DFT results

[PBEsol] tetragonal niobium telluride Nb5Te4 (I4/m), Zn dopant on a Nb site (12-fold site), 1 in 25 (remark: doubtful: it relaxed to a cell whose proportions differ from the given one's by over 8%): density of states within about 0.4 eV of the Fermi level = 0.650 states/eV per atom
[SOGGA] Mg8Au2Cu4AlGa (P2/m) (remark: doubtful: it includes the strain energy of another functional's geometry): formation energy = -0.17 eV/atom